DFT results

1. marcasite-type RuAs2 (space group Pnnm), (100) surface, 13.6 Å film: DFT-LDA work function 5.03 eV
2. ReSTe (space group I-4m2, no. 119), neutral vacant sulfur site, 24-atom supercell, referenced to the pure elements: DFT (PBE) ΔEf 3.56 eV
3. Zr2AgCuSi4 (space group P-4m2, no. 115): DFT (PBEsol) length of lattice vector a 3.719 Å, lattice constant c 9.156 Å
4. BaPb2Zr2TiO9 (space group P3m1, no. 156): MACE-MPA-0+D3(BJ) (machine-learned potential) (remark: doubtful: the cell and its end members may not have kept one structure) alloy formation enthalpy from the P3m1 parent compounds Pb3Zr2TiO9 and Ba3Zr2TiO9 6.273 meV per atom
5. ordered AlP0.2As0.8 (space group Cm, no. 8): DFT (PBE) hole effective mass (harmonic mean over directions) 0.264 m0
6. LaB4C2 (space group Amm2, no. 38), neutral vacant lanthanum site, 28-atom host supercell: DFT (PBE) average DOS within approximately ±0.4 eV of the Fermi level 0.065 states/eV per atom
7. YInN2 (space group P4/mmm, no. 123): DFT (PBE) V/N 14.0 Å³ per atom
8. ScNbC2 (space group R-3m, no. 166), (11-20) surface, 4.8-Å-thick slab: r2SCAN meta-GGA electronic density of states at the Fermi level N(EF) 0.489 states/eV per atom
9. GaInO3 (space group R3c, no. 161): revPBE ΔEf -1.50 eV/atom
10. Bi2SnGeO7 (space group Imma, no. 74): DFT (PBE) (remark: doubtful: the cell and its end members may not have kept one structure) alloy formation enthalpy from the Fd-3m parent compounds Bi2Sn2O7 and Bi2Ge2O7 -0.036 meV per atom
11. La2GaAlO6 (space group R-3, no. 148), calcium atom occupying a lanthanum lattice site, substitution level 1/6: DFT (PBE) length of lattice vector a 5.496 Å, lattice constant c 13.27 Å, average distance from the impurity site to the 3 nearest atoms 2.392 Å, relative change in volume per atom -0.745 %
12. MoSTe (space group Cm, no. 8): DFT-LDA V/N 21.2 Å³ per atom